First-principles data

## reaction CH₃C(CH)CH₃(a) → CH₃C(C)CH₃(a) + H(a) on Al-terminated γ-TiAl(110)
RPBE//rev-vdW-DF2 results
activation barrier from the adsorbed reactant: 0.42 eV

## α-Al2O3 [R-3c], F on O's site next to interstitial H, in its lowest form at each charge
r²SCAN results
remark: not checked against measurements
relaxation volume (charge 0): 5.5 Å³
slope of the formation energy with tensile biaxial strain in the (001) plane (charge 0): -176 meV/%
slope of the formation energy with tensile strain under uniaxial stress along [100] (charge 0, minimum over orientations): -106 meV/%
slope of the formation energy with tensile strain under uniaxial stress along [100] (charge 0, maximum over orientations): -22 meV/%

## Cl on O's site in amorphous InGaZnO4, at an O site originally bonded to Ga at 1.83 Å, In at 2.11 Å, In at 2.18 Å, In at 2.27 Å, Fermi level at the conduction band minimum, against ½Cl2 and ½O2
r²SCAN results
remark: a learned potential made the glass; not checked against measurements; one site in one model; a lower form of another sort isn't counted
formation energy (charge +1): 2.70 eV

## Ru [P63/mmc], free-standing 1.76 nm thick (11-20) film, 13 atomic layers, 300 K, current along [0001]
PBEsol + non-self-consistent spin-orbit coupling on rescaled r2SCAN geometries results
remark: not checked against measurements; functionals differ widely on its moments
ballistic conductance per width: 23.2 G₀/nm
ballistic conductance per cross-sectional area: 1.02 ×10¹⁵ S/m²
ratio to the bulk's ballistic conductance per area: 0.617
ratio to the bulk's conductivity (at the same constant relaxation time): 0.332

## Rh(cod) adsorbed on Rh(111), cod: 1,5-cyclooctadiene
optB88-vdW//rev-vdW-DF2 results
remark: the same calculation in rev-vdW-DF2 missed its lab check
formation energy (against Rh(s), CH4(g) and H2(g)): 6.62 eV

## Ir [No. 225], Pd_Ir at the 60° 1/2⟨110⟩ dislocation, Burgers vector b = 1/2⟨110⟩, ξ = ⟨110⟩, glide on (111), linear defect density of 1 per 8.1 Å
r2SCAN on PBEsol geometries results
remark: this method missed its lab check in other metals
binding energy to the dislocation (positive if they attract): 0.45 eV

## glassy Al₂SiO₅, one He atom, diffusion bottleneck of a single cell, in an Al3Si3O6 ring, centered 1.71 Å from the closest atom of the guest-free glass, closest contact d(He–O) = 2.24 Å
r2SCAN+rVV10 results
remark: a learned potential made the glass
length of the hop over the barrier: 4.0 Å
largest net move of an atom of the glass in the hop over the barrier: 0.1 Å
barrier of that single hop from its shallower side (at coarser settings): 0.54 eV
barrier of that single hop from its deeper side (at coarser settings): 0.55 eV

## Zr(NMe2)4 adsorbed on Si(100)-(2×1), with one F on each dimer atom, non-dissociative adsorption, θ = 0.85 nm⁻²
r2SCAN+rVV10 results
remark: at best metastable, as a reacted form is lower in r2SCAN+rVV10
net Bader charge on the adsorbate: 0.13 e
vacuum level shift on adsorption: -1.46 eV